Calculated properties

A neutral hafnium vacancy defect in ordered Hf0.2Zr0.2Ti0.6N in R3m, #160 (40-atom supercell) was studied in PBEsol, where its density of states within about 0.4 eV of the Fermi energy equals 0.352 states/eV per atom.

Within PBEsol, iron replacing cobalt in Co4Pt5Ni4 in P-1, #2 (1 out of 8) is found to have a density of states within about 0.4 eV of the Fermi energy of 1.159 states/eV per atom, a spin polarization near the Fermi level of -50.94 %, a total spin magnetic moment of the cell of 24.3 Bohr magnetons and a highest spin magnetic moment among all atomic sites of 2.898 Bohr magnetons.